r²SCAN with independent particles and HSE06's gap, at 589 nm gives ilmenite-type cadmium metagermanate a birefringence at 589 nm (if below the direct band gap) of 0.019 and a refractive index at 589 nm (for photon energies below the direct gap) of 2.01. r²SCAN+rVV10 predicts that Li₂AlTeI₃ (Cm) has a maximum thickness-mode coupling k_t² for longitudinal bulk acoustic waves of 1.9 %, a largest d_33 over all crystal orientations of 7.6 pC/N, an e_33,max of 0.15 C m⁻², a maximum longitudinal piezoelectric voltage coefficient of 159.8 mV m/N, a d_h of 4.1 pC/N and a maximum shear piezoelectric coefficient of 10.7 pC/N. phonons alone in r²SCAN, at 300 K predicts that NaRhH₃ (Pm3̄m) has a mean free path of conduction electrons at 300 K with the r2SCAN meta-GGA of 114.4 nm. r²SCAN+rVV10 gives ZnIn₂ZrS₅ (P3m1) a net spin moment of 0.00 Bohr magnetons per atom. r²SCAN+rVV10 gives KH₄Cl₅ (I4̄2m) a ΔH_f of -0.96 eV/atom. GGA-PBE gives CsMo₃S₃ (P6₃/m) a net spin moment of 0.00 Bohr magnetons per atom. r²SCAN predicts that BaAcNi3As3O (P4/nmm) has a ΔH_f of -1.31 eV/atom. r²SCAN predicts that Y2SiO4(CO3) (P-1) has a net spin moment of 0.00 Bohr magnetons per atom. a relaxation time of 10 fs in r²SCAN with spin-orbit coupling predicts that CdUO4 (Cmmm) (temperature: 600, doping: 20) has a maximum n-type power factor at 600 K (τ = 10 fs) of 10.6 μW/(cm K²) and a power factor S²σ at optimal hole doping at 600 K for a relaxation time of 10 fs of 22.3 μW/(cm K²). linear response in PBEsol predicts that BaIn₂Ga₂ (I4/mmm) has a λ_ep of 0.25. HSE gives RbMoO₃F (P2) a calculated energy gap of 4.63 eV. HSE gives ordered K₀.₅Na₀.₅Te (P6₃/mmc) a calculated minimum vertical gap between the valence and conduction bands of 1.11 eV.